First-principles data

compound & case & theory & remark & result \\
\hline
amorphous InGaZnO4 of low density (4.75 g/cm³) & O atom (bonded to 2 In and 1 Ga; to 2 In, 1 Ga and 1 Zn without the defect; 2.91 Å from the defect) at interstitial H (charge -1; as H on metal; nearest metals Ga at 1.6 Å, In at 2.9 Å, Zn at 2.9 Å, In at 3.1 Å and Zn at 3.1 Å) & HSE06 on r²SCAN geometries & such values missed their lab check; a learned potential made the glass; the structure isn't a minimum in HSE06; usually not the lowest form at this charge; includes a lasting rearrangement of the glass & ¹⁷O NMR quadrupolar coupling parameter C_Q 4.79 MHz \\
non-crystalline In–Ga–Zn oxide with [In]:[Ga]:[Zn] = 4:2:3 & O atom (bonded to 4 In at 2.17 to 2.24 Å), defect-free quenched configuration #2 & HSE06 on r²SCAN geometries & such values missed their lab check; a learned potential made the glass & ¹⁷O NMR quadrupolar coupling parameter C_Q -2.22 MHz \\
amorphous In-Ga-Zn oxide (In:Ga:Zn = 1:3:2) & O atom (bonded to 1 In and 2 Zn; to 1 In and 3 Zn without the defect; 3.45 Å from the defect) at an O vacancy holding one H (charge -1; as H on metal; the missing O was bonded to 2 Ga and 1 Zn; nearest metals Zn at 1.2 Å, Ga at 1.8 Å, Ga at 2.2 Å, Zn at 3.1 Å and Zn at 3.6 Å) & r2SCAN & such values missed their lab check; a learned potential made the glass; metals trap two of the electrons, and in HSE06 such forms are almost never as stable as charge +1; includes a lasting rearrangement of the glass & ¹⁷O NMR quadrupolar coupling parameter C_Q -5.76 MHz; asymmetry parameter η of the electric field gradient tensor 0.81 \\
amorphous In-Ga-Zn oxide (In:Ga:Zn = 2:1:1) & O atom (bonded to 2 In and 1 Ga at 1.80 to 2.19 Å), defect-free, quenched sample 1 & HSE06 on r²SCAN geometries & such values missed their lab check; a learned potential made the glass & ¹⁷O NMR quadrupolar coupling parameter C_Q 5.69 MHz \\
non-crystalline In–Ga–Zn oxide with [In]:[Ga]:[Zn] = 1:3:6 & O atom (bonded to 1 Ga and 3 Zn; 3.54 Å from the defect) at an O vacancy (charge +2; the missing O was bonded to 1 Ga and 3 Zn; nearest metals Ga at 2.1 Å, Zn at 2.4 Å, Zn at 2.4 Å, Zn at 2.6 Å and Zn at 2.9 Å) & HSE06 on r²SCAN geometries & such values missed their lab check; a learned potential made the glass; includes a lasting rearrangement of the glass & ¹⁷O NMR quadrupolar coupling parameter C_Q 3.47 MHz \\
non-crystalline In–Ga–Zn oxide with [In]:[Ga]:[Zn] = 4:1:1 & O atom (bonded to 2 In, 1 Ga and 1 Zn; 2.55 Å from the defect) at an O vacancy holding two H (charge 0; as two H on metals; the missing O was bonded to 3 In and 1 Ga; nearest metals In at 2.2 Å, In at 2.2 Å, In at 2.2 Å, Ga at 2.3 Å and In at 3.1 Å) & LAK on r²SCAN geometries & such values missed their lab check; a learned potential made the glass & ¹⁷O NMR quadrupolar coupling parameter C_Q 4.03 MHz \\
amorphous oxide of In and Ga in the atomic ratio 1:5 & O atom (bonded to 2 In and 2 Ga; 3.25 Å from the defect) at an O vacancy holding two H (charge 0; as two H on metals; the missing O was bonded to 1 In and 3 Ga; nearest metals Ga at 2.1 Å, Ga at 2.1 Å, In at 2.3 Å, Ga at 2.8 Å and In at 3.5 Å) & HSE06 on r²SCAN geometries & such values missed their lab check; a learned potential made the glass & ¹⁷O NMR quadrupolar coupling parameter C_Q 3.46 MHz \\